When WVBa2O6 (Fm-3m) is calculated with r2SCAN+rVV10, the formation energy is -2.98 eV/atom.
When MgYbCs2F6 (Fm-3m) is calculated with DFT-PBE, the formation energy is -3.24 eV/atom.
We ran r2SCAN+rVV10 on Cd2KCsF6 (Pmc2_1) and found that its formation energy is -2.74 eV/atom.
Experiment gives MnO (cubic, Fm-3m) a formation enthalpy of -385.1 kJ/mol (298 K). When MnO (Cccm) is calculated with r2SCAN+U, the formation energy is -1.73 eV/atom.
When TiLa3As5 (P6_3/mcm) is calculated with DFT-PBE, the formation energy is -1.26 eV/atom.
We ran DFT (r2SCAN) on GaCoCa2O5 (C2) and found that its formation energy is -2.39 eV/atom.
When ZnNdRbTe3 (Cmcm) is calculated with DFT-PBE, the formation energy is -1.09 eV/atom.
As measured, HfC (NaCl type, Fm-3m) has a formation enthalpy of -219 kJ/mol. When HfC (P6_3/mmc) is calculated with DFT (r2SCAN), the formation energy is -0.54 eV/atom.
When SnZrLa4Sb4 (I4/m) is calculated with DFT (r2SCAN), the formation energy is -1.21 eV/atom.
We ran DFT-PBE on YZnPO (R-3m) and found that its formation energy is -1.89 eV/atom.
We ran r2SCAN+D4 on GeNCl (Pca21) and found that its formation energy is -0.61 eV/atom.
We ran DFT (r2SCAN) on Na4LaPtSi3 (Pmmn) and found that its formation energy is -0.47 eV/atom.
When NiYTeO6 (P-31c) is calculated with DFT (r2SCAN), the formation energy is -1.94 eV/atom.
We ran DFT-PBE on Zn2LiKP2 (P-3m1) and found that its formation energy is -0.49 eV/atom.
We ran r2SCAN+rVV10 on U3ScBi2Te3 (P6_3/mcm) and found that its formation energy is -0.84 eV/atom.
When BeK3F5 (P-43m) is calculated with hybrid DFT (HSE06), the formation energy is -3.08 eV/atom.
When Li2Ta2CN2 (R-3m) is calculated with DFT (r2SCAN), the formation energy is -0.96 eV/atom.
We ran r2SCAN+rVV10 on VCrKO6 (P2_1) and found that its formation energy is -2.22 eV/atom.
When HfCo4Ge2 (P42/mnm) is calculated with DFT-PBE, the formation energy is -0.31 eV/atom.
We ran r2SCAN+U on Mn3Fe2O2F8 (P21/c) and found that its formation energy is -2.59 eV/atom.
When PtPdMn2 (Pmmm) is calculated with DFT (r2SCAN), the formation energy is -0.66 eV/atom.
We ran DFT-PBEsol on MgB2C2 (Pnnm) and found that its formation energy is -0.14 eV/atom.
As measured, Al2MgH8 (P-3m1) has a formation enthalpy of -23.1 kcal/mol. When Al2MgH8 (C2/m) is calculated with vdW-DF-cx, the formation energy is -0.06 eV/atom.
When Bi4Ti3La (Fmmm) is calculated with DFT-PBE, the formation energy is -0.46 eV/atom.
We ran r2SCAN+rVV10 on VSrHO2 (P4/mmm) and found that its formation energy is -2.33 eV/atom.
In the lab, InAgSe2 (I-42d) shows a formation enthalpy of -241.8 kJ/mol. When orthorhombic InAgSe2 is calculated with DFT-PBE, the formation energy is -0.42 eV/atom.
We ran DFT (r2SCAN) on FeGdB4 (Pbam) and found that its formation energy is -0.54 eV/atom.
We ran r2SCAN+rVV10 on LiAlC (R-3m) and found that its formation energy is -0.23 eV/atom.
When RbSCN (Pbcm) is measured, the formation enthalpy is -54 kcal/mol (298 K). We ran DFT (r2SCAN) on RbSCN (Cm) and found that its formation energy is -0.50 eV/atom.
When Re3CrB2 (Pmc2_1) is calculated with DFT (r2SCAN), the formation energy is -0.26 eV/atom.
We ran DFT (r2SCAN) on Ti2NiAl3 (Cmcm) and found that its formation energy is -0.54 eV/atom.
When La2Rh3Zn14 (R-3m) is calculated with DFT (r2SCAN), the formation energy is -0.41 eV/atom.